Simulation summary

luzonite Ga3AlAs4 in P-43m by r2SCAN+rVV10 → electron mass in the lightest direction 0.12 mₑ, electron mass in the heaviest direction 0.12 mₑ, electrons' distance to the next band at their edge 0.38 eV, electrons' least distance to the next band, among the states near their edge 0.00 eV, distance from the electrons' edge to the other spin's 0.00 eV, hole mass in the lightest direction 0.40 mₑ
Bi2NiO6 in P42/mnm by r2SCAN+U → electron mass in the lightest direction 0.34 mₑ, electron mass in the heaviest direction 0.54 mₑ, electrons' distance to the next band at their edge 2.02 eV, electrons' least distance to the next band, among the states near their edge 1.79 eV, distance from the electrons' edge to the other spin's 0.00 eV, hole mass in the lightest direction 5.13 mₑ
ZnDyAsO in P4/nmm, no. 129 by r²SCAN → electron mass in the lightest direction 0.41 mₑ, electron mass in the heaviest direction 1.04 mₑ, electrons' distance to the next band at their edge 0.06 eV, electrons' least distance to the next band, among the states near their edge 0.05 eV, distance from the electrons' edge to the other spin's 0.00 eV, hole mass in the lightest direction 0.28 mₑ
Al4CdSb4S in R3m, no. 160 by a calculation of effective masses (r2SCAN on HSE06's structure, without spin-orbit coupling) → electron mass in the lightest direction 0.15 mₑ, electron mass in the heaviest direction 0.24 mₑ, density-of-states mass of the electrons 0.19 mₑ, electrons' distance to the next band at their edge 0.87 eV, electrons' least distance to the next band, among the states near their edge 0.77 eV, distance from the electrons' edge to the other spin's 0.00 eV
InCu2BS4 in I-4, no. 82 by r²SCAN → electron mass in the lightest direction 0.24 mₑ, electron mass in the heaviest direction 0.27 mₑ, electrons' distance to the next band at their edge 0.85 eV, electrons' least distance to the next band, among the states near their edge 0.77 eV, distance from the electrons' edge to the other spin's 0.00 eV, hole mass in the lightest direction 1.35 mₑ
orthorhombic SrSnO3 in Pnma by r²SCAN → electron mass in the lightest direction 0.33 mₑ, electron mass in the heaviest direction 0.40 mₑ, electrons' distance to the next band at their edge 3.16 eV, electrons' least distance to the next band, among the states near their edge 2.88 eV, distance from the electrons' edge to the other spin's 0.00 eV, hole mass in the lightest direction 1.92 mₑ
Ag2SiP2 in I-42d, no. 122 by a calculation of effective masses (r2SCAN on HSE06's structure, without spin-orbit coupling) → electron mass in the lightest direction 0.16 mₑ, electron mass in the heaviest direction 0.58 mₑ, density-of-states mass of the electrons 0.36 mₑ, electrons' distance to the next band at their edge 1.27 eV, electrons' least distance to the next band, among the states near their edge 0.84 eV, distance from the electrons' edge to the other spin's 0.00 eV
Mg2GeO4 in Pnma, no. 62 by a calculation of effective masses (r2SCAN on HSE06's structure, without spin-orbit coupling) → electron mass in the lightest direction 0.37 mₑ, electron mass in the heaviest direction 0.44 mₑ, density-of-states mass of the electrons 0.40 mₑ, electrons' distance to the next band at their edge 1.82 eV, electrons' least distance to the next band, among the states near their edge 1.40 eV, distance from the electrons' edge to the other spin's 0.00 eV
AgNa15Rb8Sb8Se32 in I-4, no. 82 by r²SCAN → electron mass in the lightest direction 0.73 mₑ, electron mass in the heaviest direction 0.93 mₑ, electrons' distance to the next band at their edge 0.19 eV, electrons' least distance to the next band, among the states near their edge 0.14 eV, distance from the electrons' edge to the other spin's 0.00 eV, hole mass in the lightest direction 5.07 mₑ
Bi7Ca12Ge12SbO48 in R-3, no. 148 by r²SCAN → electron mass in the lightest direction 1.26 mₑ, electron mass in the heaviest direction 1.36 mₑ, electrons' distance to the next band at their edge 0.09 eV, electrons' least distance to the next band, among the states near their edge 0.03 eV, distance from the electrons' edge to the other spin's 0.00 eV, hole mass in the lightest direction 2.48 mₑ
pyrite-type CdO2 by r²SCAN → electron mass in the lightest direction 2.51 mₑ, electron mass in the heaviest direction 2.51 mₑ, electrons' distance to the next band at their edge 1.68 eV, electrons' least distance to the next band, among the states near their edge 1.11 eV, distance from the electrons' edge to the other spin's 0.00 eV, hole mass in the lightest direction 1.24 mₑ
α-PbO2-type GeO2 in Pbcn by r²SCAN → electron mass in the lightest direction 0.24 mₑ, electron mass in the heaviest direction 0.26 mₑ, electrons' distance to the next band at their edge 3.95 eV, electrons' least distance to the next band, among the states near their edge 3.84 eV, distance from the electrons' edge to the other spin's 0.00 eV, hole mass in the lightest direction 0.92 mₑ
Mg2GaSbN4 in Pmn21 by a calculation of effective masses (r2SCAN on HSE06's structure, without spin-orbit coupling) → electron mass in the lightest direction 0.18 mₑ, electron mass in the heaviest direction 0.23 mₑ, density-of-states mass of the electrons 0.20 mₑ, electrons' distance to the next band at their edge 2.00 eV, electrons' least distance to the next band, among the states near their edge 1.87 eV, distance from the electrons' edge to the other spin's 0.00 eV
Nb2F5 in Im-3m, no. 229 by r2SCAN+rVV10 (remark: or more) → electron mass in the lightest direction 50.00 mₑ, electron mass in the heaviest direction 50 mₑ
HgP in C2/m, no. 12 by r²SCAN → electron mass in the lightest direction 0.14 mₑ, electron mass in the heaviest direction 0.71 mₑ, electrons' distance to the next band at their edge 3.34 eV, electrons' least distance to the next band, among the states near their edge 1.05 eV, distance from the electrons' edge to the other spin's 0.00 eV, hole mass in the lightest direction 0.26 mₑ
AuSr2Sb in Fm-3m, no. 225 by r²SCAN → electron mass in the lightest direction 0.19 mₑ, electron mass in the heaviest direction 0.19 mₑ, density-of-states mass of the electrons 1.28 mₑ, electrons' distance to the next band at their edge 1.26 eV, electrons' least distance to the next band, among the states near their edge 0.87 eV, distance from the electrons' edge to the other spin's 0.00 eV
orthorhombic TiCaO3 in Pnma, no. 62 by a calculation of effective masses (r2SCAN on HSE06's structure, without spin-orbit coupling) → electron mass in the lightest direction 0.71 mₑ, electron mass in the heaviest direction 1.05 mₑ, density-of-states mass of the electrons 1.78 mₑ, electrons' distance to the next band at their edge 0.01 eV, electrons' least distance to the next band, among the states near their edge 0.00 eV, distance from the electrons' edge to the other spin's 0.00 eV
Ga4CdAs4S in R3m, no. 160 by r2SCAN+rVV10 → electron mass in the lightest direction 0.07 mₑ, electron mass in the heaviest direction 0.08 mₑ, electrons' distance to the next band at their edge 0.39 eV, electrons' least distance to the next band, among the states near their edge 0.29 eV, distance from the electrons' edge to the other spin's 0.00 eV, hole mass in the lightest direction 0.37 mₑ
Nb6Mg3O11 in P-3m1, no. 164 by r²SCAN → electron mass in the lightest direction 1.38 mₑ, electron mass in the heaviest direction 1.41 mₑ, electrons' distance to the next band at their edge 1.25 eV, electrons' least distance to the next band, among the states near their edge 1.14 eV, distance from the electrons' edge to the other spin's 0.00 eV, hole mass in the lightest direction 1.70 mₑ
Mg8Ge8As12P3N in C2, no. 5 by r²SCAN → electron mass in the lightest direction 0.18 mₑ, electron mass in the heaviest direction 0.27 mₑ, electrons' distance to the next band at their edge 0.46 eV, electrons' least distance to the next band, among the states near their edge 0.38 eV, distance from the electrons' edge to the other spin's 0.00 eV, hole mass in the lightest direction 0.37 mₑ
zinc-blende BeTe by r²SCAN → electron mass in the lightest direction 0.38 mₑ, electron mass in the heaviest direction 0.38 mₑ, electrons' distance to the next band at their edge 0.63 eV, electrons' least distance to the next band, among the states near their edge 0.63 eV, distance from the electrons' edge to the other spin's 0.00 eV, hole mass in the lightest direction 0.41 mₑ
Ta2Zn4O9 in P-3c1, no. 165 by a calculation of effective masses (r2SCAN on HSE06's structure, without spin-orbit coupling) → electron mass in the lightest direction 0.46 mₑ, electron mass in the heaviest direction 0.85 mₑ, density-of-states mass of the electrons 0.55 mₑ, electrons' distance to the next band at their edge 0.51 eV, electrons' least distance to the next band, among the states near their edge 0.24 eV, distance from the electrons' edge to the other spin's 0.00 eV
BeCN2 in I-4m2, no. 119 by r²SCAN → electron mass in the lightest direction 0.36 mₑ, electron mass in the heaviest direction 1.67 mₑ, electrons' distance to the next band at their edge 2.43 eV, electrons' least distance to the next band, among the states near their edge 1.94 eV, distance from the electrons' edge to the other spin's 0.00 eV, hole mass in the lightest direction 0.46 mₑ
TmP5 in P2_1/m, no. 11 by r2SCAN+rVV10 → electron mass in the lightest direction 0.35 mₑ, electron mass in the heaviest direction 0.86 mₑ, electrons' distance to the next band at their edge 0.98 eV, electrons' least distance to the next band, among the states near their edge 0.73 eV, distance from the electrons' edge to the other spin's 0.00 eV, hole mass in the lightest direction 0.55 mₑ